Compound; Symmetry; experimental value; Functional; Electronic permittivity in HSE06
BaLa2S4; I-42d; -; HSE06, on the structure from r2SCAN+rVV10; 6.27
dmitryivanovite (monocalcium aluminate); -; -; HSE06, on the structure from r2SCAN; 2.72
Rb2UTiO6; R3m; -; HSE06, on the structure from r2SCAN; 5.08
ZnO; Pm-3n; ZnO (wurtzite, P63mc): electronic permittivity 3.75; HSE06, on the structure from r2SCAN; 3.15
Na2BrO(ClO2); Pm; -; HSE06, on the structure from r2SCAN; 2.49
LuZrF7; P21; -; HSE06, on the structure from r2SCAN; 2.18
strontium thiocyanate; C2/m; -; HSE06, on the structure from r2SCAN; 3.12
ordered Cd0.5Zn0.5S2C2N2; C2; -; HSE06, on the structure from r2SCAN; 2.25
LiVO3; C2/m; -; HSE06, on the structure from r2SCAN+rVV10; 3.96
ordered LiI0.5Cl0.5; Fd-3m; -; HSE06, on the structure from r2SCAN+rVV10; 3.45
zincblende beryllium telluride; -; electronic permittivity 7 (zinc blende, 298 K, infrared reflection); HSE06, on the structure from r2SCAN; 6.78
CsGaO2; Cmc21; -; HSE06, on the structure from r2SCAN; 2.71
RbGaO2; I-42d; -; HSE06, on the structure from r2SCAN; 2.93
TlAu(SeO4)2; C2/m; -; HSE06, on the structure from r2SCAN+rVV10; 3.78
MgTa2(BO3)4; P-1; -; HSE06, on the structure from r2SCAN; 3.33
ScBr2O4(ClO2); C2; -; HSE06, on the structure from LDA; 2.67